Compound, Case, Theory, Remark, Result
the aqueous cleavage of the Si-Si bond of SiF3-SiH3 (a cluster model of silicon) by HF2⁻, "3 further explicit waters, etchant at 1 mol/L, associative path", ωB97M-V/SMD//B3LYP-D4, "this method missed its lab check; in ωB97M-V/SMD it lies below a neighboring minimum, so is no barrier from that side", ΔG of TS1 for Si-F bond formation at 25 °C with respect to the separate reactants 12.6 kJ/mol
aqueous cleavage of the Si-As bond of Si(OH)3-AsH2 (a cluster model of arsenic-doped silicon) by water, "pure water, 3 explicit water molecules added, via the associative pathway", PBE0-D3(BJ)/SMD//B3LYP-D4, "this method missed its lab check; in ωB97M-V/SMD it lies below a neighboring minimum, so is no barrier from that side", "ΔG of TS1 for Si-O bond formation at 25 °C with respect to the separate reactants 62.6 kJ/mol; relative free energy of TS3 (2 H transfers, 25 °C, isolated reactants = 0) 55.7 kJ/mol"
hydrolytic cleavage of the Si-Si bond of SiH(SiH3)F-SiH3 in liquid water (cluster model for Si), "pure water, 3 explicit water molecules added, via the associative pathway", DLPNO-CCSD(T)/CBS//B3LYP-D4 plus ωB97M-V/SMD solvation, "this method missed its lab check; in ωB97M-V/SMD it lies below a neighboring minimum, so is no barrier from that side", G(TS1) − ΣG(isolated reactants) at 25 °C (Si–O bond formation and 2 H transfers) 83.0 kJ/mol
hydrolytic cleavage of the Si-Si bond of SiH2F-SiH3 in liquid water (cluster model for Si), "pure water, 3 explicit water molecules added, via the associative pathway", ωB97M-V/SMD//B3LYP-D4, "this method missed its lab check; in ωB97M-V/SMD it lies below a neighboring minimum, so is no barrier from that side", G(TS1) − ΣG(isolated reactants) at 25 °C (Si–O bond formation and 2 H transfers) 62.6 kJ/mol
F⁻ attack on a GeH2(OH)-SiH3 cluster representing SiGe with Ge–Si bond rupture in aqueous medium, "microsolvated by 3 extra waters, 1 mol/L etchant, associative route", r²SCAN-D4/SMD//B3LYP-D4, "this method missed its lab check; no saddle was found, so a constrained structure stands in for it", "ΔG of TS1 for Ge-F bond formation at 25 °C with respect to the separate reactants 63.1 kJ/mol; ΔG_TS2 relative to the free reactants (Ge-Si breaking, T = 25 °C) 133.5 kJ/mol"
the aqueous cleavage of the Si-Si bond of Si(OH)3-SiH3 (a cluster model of silicon) by water, "6 further explicit waters, in pure water, associative path", ωB97M-V/SMD//B3LYP-D4, "this method missed its lab check; in ωB97M-V/SMD it lies below a neighboring minimum, so is no barrier from that side", "first transition-state free energy with respect to infinitely separated reactants (silicon–oxygen bond formation and hydrogen transfer, 25 °C) 73.7 kJ/mol"
the aqueous cleavage of the Si-Si bond of SiH3-SiH3 (a cluster model of silicon) by water (helped by F⁻), "3 further explicit waters, etchant at 1 mol/L, direct path with no adduct", ωB97M-V/SMD//B3LYP-D4, "this method missed its lab check; no saddle was found, so a constrained structure stands in for it", "ΔG(TS1) vs. separated reactants (Si-O forms, Si-Si breaks, H transfer, 25 °C) 102.3 kJ/mol"
hydrolysis of the Si–N bond in the silicon nitride cluster model SiF3-NH2 by water in aqueous solution, "pure water, 3 explicit water molecules added, via the associative pathway", PBE0-D3(BJ)/SMD//B3LYP-D4, "this method missed its lab check; no saddle was found, so a constrained structure stands in for it", ΔG of TS1 for Si-O bond formation at 25 °C with respect to the separate reactants 22.1 kJ/mol
breaking of the Ge-H bond by aqueous OH⁻ in germanium modeled as the cluster GeH(GeH3)2-H, "1 further explicit water, etchant at 1 mol/L, direct path with no adduct", LC-ωPBE-D3(BJ)/SMD//B3LYP-D4, "this method missed its lab check; no saddle was found, so a constrained structure stands in for it; with so few waters the separated reactants lie too high, so the etchant seems too reactive", free energy of activation for step 1 (Ge-H bond rupture with Ge-O bond formation) relative to the separate reactants at 25 °C 104.7 kJ/mol
aqueous cleavage of the Ge-Si bond of Ge(OSiH3)2(SiH3)-SiH3 (a cluster model of SiGe under its native oxide) by HF, "microsolvated by 3 extra waters, 1 mol/L etchant, associative route", LC-ωPBE-D3(BJ)/SMD//B3LYP-D4, "this method missed its lab check; in ωB97M-V/SMD it lies below a neighboring minimum, so is no barrier from that side", G(TS1) − ΣG(isolated reactants) at 25 °C (Ge–F bond formation and 2 H transfers) 42.1 kJ/mol
"Ga-O bond-breaking step in the aqueous HCl etching of In, Ga, Zn or Sn oxide (e.g. IGZO or ITO, modeled by the Ga(OH)2(H2O)-OIn(OH)2(H2O) cluster)", "microsolvated by 3 additional H2O, c(preassociated etchant) = 1 mol/L, entering ligand first adds to the metal center", PBE0-D3(BJ)/SMD//B3LYP-D4, "this method missed its lab check; the vibrations don't confirm a saddle; includes the metal's uptake of water; the metal may hold too few waters; forms with a further bridge, which can be much lower, were left out", ΔG of TS1 for Ga-Cl bond formation at 25 °C with respect to the separate reactants -54.4 kJ/mol
the aqueous oxidation of the Ge-Si bond of GeHF2-SiH3 (a cluster model of SiGe) by H2O2, "3 further explicit waters, etchant at 1 mol/L, multistep oxidation", ωB97M-V/SMD//B3LYP-D4, "this method missed its lab check; in ωB97M-V/SMD it lies below a neighboring minimum, so is no barrier from that side", "first transition-state free energy with respect to infinitely separated reactants (silicon–oxygen bond formation and hydrogen transfer, 25 °C) 44.8 kJ/mol; free energy of the second transition state (Ge–Si bond breaking and hydrogen transfer) with respect to the isolated reactants at 25 °C 44.5 kJ/mol"
the aqueous oxidation of the Si-H bond of Si(NH2)3-H (a cluster model of hydrogen-rich nitride or polysilazane) by H2O2, "3 further explicit waters, etchant at 1 mol/L, multistep oxidation", ωB97M-V/C-PCM//B3LYP-D4, this method missed its lab check; the vibrations don't confirm a saddle, ΔG of TS1 for Si-O bond formation at 25 °C with respect to the separate reactants 61.5 kJ/mol
"aq. Br2 oxidation of In(OH)2(H2O)-AsH2 (In-As bond, InAs cluster model)", multistep oxidation in 1 M etchant with 3 extra explicit solvent waters, ωB97M-V/C-PCM//B3LYP-D4, "this method missed its lab check; no saddle was found, so a constrained structure stands in for it; in ωB97M-V/SMD it lies below a neighboring minimum, so is no barrier from that side; includes the metal's uptake of water; the metal may hold too few waters", "Gibbs energy of the first transition state relative to the separated reactants (As-Br forms and Br-Br breaks, 25 °C) 3.6 kJ/mol; Gibbs energy of the second transition state relative to the separated reactants (As-Br forms and In-As breaks, 25 °C) -170.5 kJ/mol"
aqueous Si-F bond hydrolysis in the halogen-etched Si model cluster Si(SiH3)3-F, "pure water, 6 explicit water molecules added, via the associative pathway", LC-ωPBE-D3(BJ)/SMD//B3LYP-D4, "this method missed its lab check; no saddle was found, so a constrained structure stands in for it", ΔG of TS1 for Si-O bond formation at 25 °C with respect to the separate reactants 26.6 kJ/mol
aqueous-phase reaction of F⁻ with Si(GeH3)F2-H (SiGe cluster model) that breaks the Si-H bond, "microsolvated by 3 extra waters, 1 mol/L etchant, associative route", r²SCAN-D4/SMD//B3LYP-D4, "this method missed its lab check; no saddle was found, so a constrained structure stands in for it; in ωB97M-V/SMD it lies below a neighboring minimum, so is no barrier from that side", ΔG of TS1 for Si-F bond formation at 25 °C with respect to the separate reactants 31.1 kJ/mol
the aqueous cleavage of the Si-O bond of Si(CH2SiH3)(OH)2-OSiH3 (a cluster model of a low-k film or a silane's monolayer) by water, "3 further explicit waters, in pure water, associative path", ωB97M-V/SMD//B3LYP-D4, "this method missed its lab check; in ωB97M-V/SMD it lies below a neighboring minimum, so is no barrier from that side", G(TS1) − ΣG(isolated reactants) at 25 °C (Si–O bond formation and 2 H transfers) 100.2 kJ/mol; free energy of the second transition state (Si–O bond breaking and hydrogen transfer) with respect to the isolated reactants at 25 °C 96.0 kJ/mol
cleavage of the Ga–N bond by H3PO4 in water for the Ga(OH)2(H2O)-NHGa(OH)2(H2O) cluster model of GaN, "3 additional explicit H₂O, etchant at 1 mol L⁻¹, path starting with binding of the new group at the metal center", ωB97M-V/C-PCM//B3LYP-D4, "this method missed its lab check; no saddle was found, so a constrained structure stands in for it; includes the metal's uptake of water; the metal may hold too few waters; forms with a further bridge, which can be much lower, were left out", ΔG of TS1 for Ga-O bond formation at 25 °C with respect to the separate reactants 6.0 kJ/mol
cleavage of the Si–Ge bond by HF in water for the SiHF2-GeH3 cluster model of SiGe, "microsolvated by 3 extra waters, 1 mol/L etchant, associative route", PBE0-D3(BJ)/SMD//B3LYP-D4, "this method missed its lab check; in ωB97M-V/SMD it lies below a neighboring minimum, so is no barrier from that side", "first transition-state free energy with respect to infinitely separated reactants (silicon–fluorine bond formation and hydrogen transfer, 25 °C) 28.0 kJ/mol"
water-induced Ge–Si bond scission in aqueous GeH(SiH3)F-SiH3 (a molecular model of SiGe), "pure water, 3 explicit water molecules added, via the associative pathway", ωB97M-V/SMD//B3LYP-D4, "this method missed its lab check; no saddle was found, so a constrained structure stands in for it", ΔG of TS1 for Ge-O bond formation at 25 °C with respect to the separate reactants 24.0 kJ/mol
H3PO4-facilitated splitting of the Si–N linkage of Si(NHSiH3)2F-NHSiH3 (a molecular model of silicon nitride) by water in aqueous media, "microsolvated by 3 extra waters, 1 mol/L etchant, associative route", LC-ωPBE-D3(BJ)/SMD//B3LYP-D4, this method missed its lab check; the vibrations don't confirm a saddle, ΔG of TS1 for Si-O bond formation at 25 °C with respect to the separate reactants 40.7 kJ/mol
Si-Si bond oxidation by H2O2 in water (silicon cluster model Si(OH)3-SiH3), multistep oxidation in 1 M etchant with 2 extra explicit solvent waters, ωB97M-V/SMD//B3LYP-D4, "this method missed its lab check; in ωB97M-V/SMD it lies below a neighboring minimum, so is no barrier from that side", G(TS1) − ΣG(isolated reactants) at 25 °C (Si–O bond formation and 2 H transfers) 77.7 kJ/mol; Gibbs energy ΔG of transition state 2 (transfer of hydrogen) relative to the infinitely separated reactants at 25 °C 76.8 kJ/mol
"the aqueous oxidation of the Si-Si bond of SiF2-Si on an edge of a ten-atom cage cut from silicon and capped with H, as on a (100) face (a cluster model of silicon) by HO2⁻", "3 further explicit waters, etchant at 1 mol/L, multistep oxidation", r²SCAN-D4/SMD//B3LYP-D4, "this method missed its lab check; no saddle was found, so a constrained structure stands in for it", ΔG of TS1 for Si-O bond formation at 25 °C with respect to the separate reactants 26.1 kJ/mol
acid hydrolysis of the Si–N bond in the silicon nitride cluster model Si(NHSiH3)2(NH2)-NH2 by H3O⁺ in aqueous solution, "microsolvated by 3 extra waters, 1 mol/L etchant, associative route", ωB97M-V/C-PCM//B3LYP-D4, this method missed its lab check; the vibrations don't confirm a saddle, ΔG of TS1 for Si-O bond formation at 25 °C with respect to the separate reactants 0.7 kJ/mol